1. Mg9InBi2 (P4/mmm): DFT-r2SCAN stiffness coefficient c11 70.2 GPa, stiffness coefficient c12 30.4 GPa, stiffness coefficient c13 29.9 GPa, stiffness coefficient c33 72.5 GPa, stiffness coefficient c44 19.4 GPa, stiffness coefficient c66 23.7 GPa
2. Y3Rh2In3 (P-62m): DFT-r2SCAN CIELAB lightness L* 78, CIELAB a* 3, yellowness (b*) 6, chroma C* 6
3. Np₃LiCs₂O₁₂ (#166): r²SCAN shifted to the HSE06 gap+SOC calculated excess of the optical onset over the energy gap 0.22 eV, threshold energy for direct absorption of 10 per micrometer 3.20 eV, direct optical absorption coefficient α at λ = 589 nm 0.00 per μm, η_max of an ideal 0.5 μm thick solar cell (direct transitions only) 11.3 %
4. CdPrAsO (#129): r²SCAN shifted to the HSE06 gap long-wavelength limit of the optical refractive index n∞ 3.07, electronic part of the relative permittivity (εel) 9.40, refractive index at 589 nm 3.60, long-wavelength Δn 0.097, Δn(589 nm) 0.269, threshold energy for direct absorption of 1 per micrometer 1.76 eV
5. FeCuBr₃Cl (#1): r²SCAN+U+rVV10 Vzz at the Cl nucleus 9.26 ×10²¹ V/m², asymmetry parameter η of the Cl EFG tensor 0.98, magnitude of CQ(Cl) 18.3 MHz, highest nuclear quadrupole resonance frequency of chlorine 10.5 MHz
6. In₃Ag₃Sr (#59): DFT-r2SCAN interband imaginary permittivity ε″ at 3 eV 9.1, interband imaginary permittivity ε″ at 5 eV 3.5
7. KUP₂O₈ (#148): r²SCAN+U n(K 3p) per atom summed over filled states 6.0, normalized first moment of the occupied K 3p projected density of states about the VBM -10.99 eV, n(U 6d) per atom summed over filled states 1.5, normalized first moment of the occupied U 6d projected density of states about the VBM -4.51 eV, n(U 5f) per atom summed over filled states 2.5, normalized first moment of the occupied U 5f projected density of states about the VBM -1.47 eV
8. CoFe₆Ge (#123): DFT-r2SCAN spectral width of the hyperbolic regime 0.00 eV, average imaginary part of the interband relative permittivity (800–2500 nm) 37
9. Sr3O2F (Cmcm): DFT-r2SCAN interband imaginary permittivity ε″ at 0.5 eV 0.06, interband imaginary permittivity ε″ at 0.75 eV 2.1, interband imaginary permittivity ε″ at 1 eV 5.8, interband imaginary permittivity ε″ at 1.25 eV 6.0, interband imaginary permittivity ε″ at 1.5 eV 1.6, interband imaginary permittivity ε″ at 2 eV 0.42
10. Ho2Ni2In (P4/mbm): DFT-r2SCAN volume-normalised absorption cross-section of a small spherical particle in water over 400–700 nm 18 μm²/μm³, volume-normalised absorption cross-section of a small spherical particle in water over 700–1350 nm 5.3 μm²/μm³
11. Mg2Pd2Sn (P4/mbm): DFT-r2SCAN spectral width of the hyperbolic regime 0.00 eV, average imaginary part of the interband relative permittivity (800–2500 nm) 51
12. NaNiH3 (Pm-3m): DFT-r2SCAN B/G ratio 1.19, longitudinal sound velocity vL 6.80 km/s, speed of sound (transverse waves) 4.28 km/s, mean sound speed 4.71 km/s, Debye temperature 707 K, minimum lattice contribution to the thermal conductivity 2.2 W m⁻¹ K⁻¹